With r2SCAN, we obtain for LiMg2Ga3 [P-3m1] a formation enthalpy of -0.10 eV atom⁻¹.